Compound; Case; Theory; Remark; Result
β-Si3N4(0001) with 6.0 F and 6.0 NH per nm²; "Al atom (in C4H10AlO; bonded to O and C, and to 2 F of the surface) of reacted AlMe2(OiPr) (split into C4H10AlFO (with F from the slab, on F) and CH3 (on Si)), coverage 0.67 per nm²"; PBEsol ΔSCF on r2SCAN+rVV10 geometries; "not checked against measurements; other products may be lower"; core-level Al 2p3/2 binding-energy shift (relative to Al bonded to O and 2 C in gaseous AlMe2(OiPr)) -0.16 eV
pristine RuAl(110); "surface Al atom (bonded to 6 Ru and 2 Al, and to F of the adsorbate; 0.1 Å above the adsorbate-free surface's top heavy atom; one of 2 alike) beside intact adsorbed MoF6, coverage = 1.00/nm2"; r2SCAN ΔSCF on r2SCAN+rVV10 geometries; "its lab check passed, but had no case like this; partly dissociated, with a bond stretched by over 18%; at best metastable, as a reacted form is lower"; "core-level Al 2p3/2 binding-energy shift (relative to the substrate's own line) 0.77 eV; initial-state part of the Al 2p3/2 shift (relative to the substrate's own line) 0.80 eV; final-state (screening) part of the Al 2p3/2 shift (relative to the substrate's own line) -0.03 eV"
amorphous Al2O3 with 7.2 F per nm²; "surface Al atom (bonded to F and 4 O, and to Cl of the adsorbate; 1.8 Å below the adsorbate-free surface's top heavy atom) beside intact adsorbed SiMe3Cl, coverage 0.90 per nm²"; HSE06 ΔSCF on r2SCAN+rVV10 geometries; "its lab check passed, but had no case like this; one small patch, and a learned potential made the glass; the surface is metastable, as it has a lower form"; core-level Al 2p3/2 binding-energy shift (relative to the substrate's own line) 0.67 eV
pristine NiAl(110); "surface Al atom (bonded to 6 Ni and 4 Al, and to B of the adsorbate; 0.1 Å above the adsorbate-free surface's top heavy atom) beside intact adsorbed BH3, coverage = 1.08/nm2"; r2SCAN ΔSCF on r2SCAN+rVV10 geometries; its lab check passed, but had no case like this; "core-level Al 2p3/2 binding-energy shift (relative to the substrate's own line) 0.20 eV; initial-state part of the Al 2p3/2 shift (relative to the substrate's own line) 0.26 eV; final-state (screening) part of the Al 2p3/2 shift (relative to the substrate's own line) -0.06 eV"